Computed values

## the second intermediate in the aqueous cleavage of the Si-F bond of Si(SiH3)3-F (a cluster model of silicon after a halogen's etch) by water, 4 further explicit waters, in pure water, associative path; at this point: adduct
B3LYP-D4/C-PCM results
Si-F distance (bond to the leaving group): 2.006 Å
Si-O distance (new bond): 1.801 Å
angle between the new bond and the bond to the leaving group: 175 degrees

## InF<sub>3</sub> + SiH<sub>2</sub>Cl<sub>2</sub> → InHF<sub>2</sub> + SiHCl<sub>2</sub>F ligand-exchange transition state in the gas phase, via the spin-singlet route
ωB97X-D3(BJ) results
Si-F distance (forming bond): 2.02 Å
Si-F Mayer bond order (forming bond): 0.43

## activated complex in the gas-phase protolytic reaction between SiF<sub>4</sub> and CH<sub>3</sub>CH(CH<sub>3</sub>)OH that yields SiF<sub>3</sub>OCH(CH<sub>3</sub>)<sub>2</sub> and HF, via the spin-singlet route
ωB97X-D3(BJ) results
Si-F distance (breaking bond): 1.94 Å
Si-F Mayer bond order (breaking bond): 0.59
H-O distance (breaking bond): 1.18 Å
H-O Mayer bond order (breaking bond): 0.47
Si-O distance (forming bond): 1.72 Å
Si-O Mayer bond order (forming bond): 0.90

## vapor-phase ligand metathesis of SiH<sub>2</sub>F<sub>2</sub> with AlH<sub>3</sub> giving SiH<sub>3</sub>F and AlH<sub>2</sub>F
ωB97X-D3(BJ) results
Si-F distance (reacting bond in the first reactant): 1.59 Å
Si-F Mayer bond order (reacting bond in the first reactant): 1.12
Hirshfeld charge on the Si in the first reactant: 0.53 e
Al-H distance (reacting bond in the second reactant): 1.59 Å
Al-H Mayer bond order (reacting bond in the second reactant): 0.95
Hirshfeld charge on the Al in the second reactant: 0.49 e

## RuOF<sub>4</sub> + SiH(CH<sub>3</sub>)<sub>3</sub> → RuH(O)F<sub>3</sub> + SiF(CH<sub>3</sub>)<sub>3</sub> ligand-exchange transition state in the gas phase, via the spin-singlet route
ωB97X-D3(BJ) results
Si-F distance (forming bond): 2.26 Å
Si-F Mayer bond order (forming bond): 0.21